First-principles data

Calculations on interstitial Fe in zinc-blende InSb (F-43m) (in the growth that favours it most) with r2SCAN+rVV10 with HSE06 band edges (remark: further charges may be stable) yield a formation energy with Fermi level at valence band top (charge +2) of 1.79 eV and a formation energy with Fermi level at valence band top (charge +1) of 1.88 eV.

Calculations on a Si_{P} center in AsP (No. 12) with r2SCAN+rVV10 with HSE06 band edges (remark: further charges may be stable) yield a transition level above valence band (+1/0) of 0.08 eV and a transition level below conduction band (+1/0) of 0.19 eV.

With r2SCAN with HSE06 band edges, we obtain for interstitial O in TiSi2O6 (C2/c) (in the growth that favours it most) (remark: further charges may be stable) a formation energy with Fermi level in mid gap of 3.15 eV.

Calculations on a dilute Ba solute in alpha-Hf with DFT-r2SCAN (remark: it replaces Hf) yield a heat of solution from its element of 3.01 eV, a heat of solution at saturation of 3.01 eV and a change of volume of 11.8 Å³ per solute atom.

Calculations on the (100) facet of B1 CsH (top layer CsH, then CsH) with r2SCAN+rVV10 yield a filled surface states above valence top of 0.10 eV and a tensile surface stress averaged over directions of 0.1 N/m.

Calculations on the (100) surface of Y2AgAu3Al4 (P-4m2) (ending in YAgAuAl2 over YAu2Al2) with DFT-r2SCAN yield a work function of 4.26 eV.

With DFT-r2SCAN, we obtain for the (110) surface of Hf3Ge2 (P4/mbm) (ending in half a plane of Hf2Ge2 over Ge) a surface energy of 2.10 J/m2.

Calculations on a random alloy of La3Ir0.125Nb0.875O7 (No. 63) with DFT-r2SCAN yield a volume of 15.0 Å³/atom.

With r2SCAN with HSE06 band edges, we obtain for a Zn_{i} center in Sr2ZnO3 (No. 62) (remark: further charges may be stable) a transition level above valence band (+2/+1) of 3.31 eV, a transition level below conduction band (+2/+1) of 0.99 eV, a transition level above valence band (+1/0) of 3.64 eV and a transition level below conduction band (+1/0) of 0.66 eV.

With DFT-r2SCAN, we obtain for the (001) surface of Pt3Ge (C2/m) (ending in Pt over 2 Pt) a work function of 5.46 eV.

Calculations on the (H_{i} + Mg_{Si}) complex in β-Si3N4 with DFT-HSE06 yield a binding energy (positive if they attract) (Mg_Si(-1) + H_i(+1) → Mg_Si–H_i(0)) of 1.17 eV, a binding energy (positive if they attract) (Mg_Si(-2) + H_i(+1) → Mg_Si–H_i(-1)) of 1.88 eV and a binding energy (positive if they attract) (Mg_Si(-2) + H_i(-1) → Mg_Si–H_i(-3)) of -0.81 eV.

With DFT-r2SCAN, we obtain for the (Vac_{O} + In_{Zn}) complex in wurtzite ZnO (No. 186) a binding energy (positive if they attract) (In_Zn(+1) + v_O(+2) → In_Zn–v_O(+3)) of -1.24 eV and a binding energy (positive if they attract) (In_Zn(+1) + v_O(0) → In_Zn–v_O(+1)) of 0.49 eV.

With DFT-HSE06, we obtain for the (010) facet of Ba4FeTaO8 (No. 65) (top layer Ba2O2, then FeTaO4, from the bulk band edges) an ionization energy of 3.80 eV.

Calculations on the (211) facet of Ba2CaReO6 (No. 2) (top layer O, then O and Ba2CaReO2) with DFT-r2SCAN yield an outer atoms move out from slab middle (O) of -0.23 Å.

With r2SCAN+rVV10, we obtain for the (100) facet of ZrSe2S (No. 11) (top layer Se, then S, from the bulk band edges) an electron affinity of 4.69 eV.

With DFT-r2SCAN, we obtain for a random alloy of Zn0.745Cd0.255S (F-43m) an energy of formation of -0.92 eV/atom.